Q: What does DFT-PBEsol give for the band of the bend of OH bonded to Si (mixed with the Si-O stretch of OH bonded to Si; motion of the slab's own bonds; 2 modes per cell) at the reacting site before the step O-H* + HfCp(NMe2)3 → O-Hf(C5H5)(NMe2)2* + HNMe2 on alpha-cristobalite SiO2 (101) surface carrying 4.9 × 10¹⁴ single silanols/cm² (1.6 nm² cell) (remark: not checked against measurements; rough, from few k-points)?
A: The IR intensity per cell summed over both in-plane directions is 190 km/mol.